Calculated properties

clean GaAs(110) slab, surface As atom (bonded to 3 Ga, and to F of the adsorbate; 0.4 Å below the adsorbate-free surface's top heavy atom) beside reacted F2 (split into F (on As) and F (on Ga)), adsorbate coverage of 0.74 per nm² | r2SCAN ΔSCF on r2SCAN+rVV10 geometries (remark: its lab check passed, but had no case like this; its calibration, in a metal, may not carry over; other products may be lower) | As 3d5/2 BE (vs. E_vac of the adsorbate-free surface, one-point calibration to experiment): 47.05 eV